Calculations on the Al-As pair (Al_Si–As_Si) in α-quartz silica (charge +1, spin 1/2, about C1 symmetry, nucleus: O with 2 Si at 1.59 to 1.63 Å, 2.58 Å from the atom with the most spin) with r2SCAN on HSE06 geometries (remark: HSE06, which gave the structure, may spread the hole too far) yield an eQV_zz/h at the ¹⁷O nucleus of -4.86 MHz and a net spin within the atom's Voronoi cell of 0.082 electrons.